Computed values

Compound  Symmetry  Case  Functional  Remark  Result
PdLa  #63  (111) top surface, current in that plane and perpendicular to [1-10], single crystal with fully diffuse surfaces  r²SCAN + a Boltzmann size-effect model  not checked against measurements; its bulk resistivity comes from a calculation that missed its lab check  film resistivity ρ at t = 5 nm, T = 295 K 32.9 uOhm cm; film resistivity ρ at t = 10 nm, T = 295 K 26.2 uOhm cm; film resistivity ρ at t = 20 nm, T = 295 K 22.9 uOhm cm
lanthanum-doped wurtzite Al0.67Sc0.33N (16.7% of cation sites)  -  stress-free, one quasi-random Al24Sc16La8N48 cell, single domain  r²SCAN+rVV10  -  frozen-ion piezoelectric constant e33 -0.60 C/m2; e33 − e33^(0), with e33^(0) the clamped-ion term 2.70 C/m2; frozen-ion elastic constant C33 325 GPa